DFT results

DFT (r2SCAN) predicts that tetragonal Cu2MnInS4 (space group #121) has a formation energy of -0.67 eV per atom.
r2SCAN+rVV10 predicts that trigonal RaGaSnH (space group #156) has a formation energy of -0.57 eV per atom.
r2SCAN+rVV10 gives monoclinic C6H6CuN2O4 (space group #15) a bulk modulus of 27 GPa.
DFT (r2SCAN) predicts that monoclinic Ba2PdPt (space group #11) has a nearest neighbours (Pd–Pt) of 2.86 Å and a nearest neighbours (Ba–Pd) of 3.26 Å.